Simulation summary

crystal & system & theory & remark & result \\
\hline
one Se atom on free-standing monolayer h-BN with a divacancy & - & r²SCAN+rVV10 & r2SCAN+rVV10 missed the one such barrier measured; bonds of the sheet break open; only between two bound sites, not for getting free; leaving the opening costs more & E$_a$ for sheet penetration from the landing site 0.38 eV \\
GaF$_3$(01$\bar{1}$2) + 1 GaF$_3$ unit & reaction Ga(acac)* + 2 F* → GaF2(acac)(g) at the added Ga atom (originally bonded to 6 F), 2.01 nm² supercell & RPBE//r²SCAN+rVV10 & not checked against measurements & energy to desorb the etch product -0.25 eV \\